Task: estimate the HSE06@PBE result for hafnium(IV) silicate(110) [F-43m] (d_slab = 11.7 Å).
Answer: ionization potential 6.82 eV

Q: What does DFT (PBEsol) give for zirconium titanate(110) [C2/m] (d_slab = 7.3 Å)?
A: The ionization potential is 7.40 eV.

Q: What does PBE+D4 give for a 2D sheet of Ga6Te3Se2S (remark: doubtful)?
A: The ionization potential is 5.56 eV.

Task: estimate the HSE06@PBE result for a 2D sheet of Ga2TeSe (remark: doubtful).
Answer: ionization potential 5.77 eV

Task: estimate the PBE+D4 result for a (11-20) film of Al4PAs2Sb (about 8 Å thick (on the ordered crystal's own axes), with N for the outermost Sb).
Answer: ionization potential 5.26 eV

Q: What does DFT (PBEsol) give for PbAs2O6(11-20) [P-31m] (d_slab = 5.0 Å)?
A: The ionization potential is 6.81 eV.

Q: What does PBE0@PBE give for Pb3Se2Te(110) [I4/mmm] (d_slab = 9.3 Å)?
A: The ionization potential is 4.95 eV.

Task: estimate the DFT (PBEsol) result for In5P4Sb(11-20) [R3m] (d_slab = 4.2 Å).
Answer: ionization potential 5.26 eV

Task: estimate the DFT (PBE) result for a 2D sheet of GeBiInSe4.
Answer: ionization potential 5.66 eV

Q: What does r2SCAN+rVV10 give for PbSbO2Cl(100) [Cmcm] (d_slab = 5.7 Å)?
A: The ionization potential is 6.50 eV.

Task: estimate the HSE03 result for Ga5P3As2(11-20) [R3m] (d_slab = 7.9 Å).
Answer: ionization potential 5.55 eV

Q: What does HSE06@PBE give for wurtzite magnesium selenide(11-20) (d_slab = 8.4 Å)?
A: The ionization potential is 6.97 eV.

Task: estimate the hybrid DFT (HSE06) result for Al2AsSb(11-20) [R3m] (d_slab = 8.4 Å).
Answer: ionization potential 5.48 eV

Task: estimate the HSE06@PBE result for gallium monoarsenide(110) (d_slab = 14.3 Å).
Answer: ionization potential 5.26 eV
Measurements on the (110) surface of GaAs (F-43m) find an ionisation energy of 5.47 eV (single crystal, (110) face, cleaved surface, photoelectric yield spectra).

Q: What does PW91 give for lithium aluminium oxide(001) [P4_12_12] (d_slab = 9.4 Å)?
A: The ionization potential is 6.39 eV.

Q: What does DFT (PBEsol) give for diniobium pentoxide(010) [Pmmn] (d_slab = 6.4 Å)?
A: The ionization potential is 5.73 eV.
Measurements on Nb2O5 (phase not stated) find an ionisation energy of 7.79 eV.